Computed values

- ferroelectric orthorhombic HfO<sub>2</sub>, La–Si complex (La<sub>Hf</sub>–Si<sub>Hf</sub>), charge 0, spin 1/2, about C1 symmetry, nucleus: O with 1 Si at 1.70 Å, 1 Hf at 2.23 Å and 1 La at 2.59 Å, 2.09 Å from the atom with the most spin: DD-PBE0 on HSE06 geometries (remark: a lower, rearranged state exists; the electron may be partly the host's own) isotropic ¹⁷O hyperfine coupling a -79.5 MHz, axial ¹⁷O hyperfine coupling b (A∥ = a + 2b) -51.4 MHz, quadrupole coupling eQVzz/h of ¹⁷O 6.29 MHz, net spin on the atom (in its Voronoi cell) 0.306 electrons